First-principles data

| Crystal | Space group | Case | Method | Result |
|---|---|---|---|---|
| Ti$_4$Fe | No. 87 | (001) biaxial strain, ε = +1.6% | HSEsol | lowest optical phonon at the zone centre (negative if imaginary) 40.88 cm⁻¹ |
| CaMn$_2$P$_2$ | No. 164 | -0.75% strain applied along the [0001] axis | DFT-r2SCAN | mean transverse strain 0.132 % |
| SrTiSb | I4/mmm | - | DFT-HSE06 | lowest optical phonon at the zone centre (negative if imaginary) 82.17 cm⁻¹ |
| ordered LiGa$_{0.5}$Al$_{0.5}$O$_2$ | No. 82 | - | RPA@r2SCAN | energy of formation -2.63 eV per atom |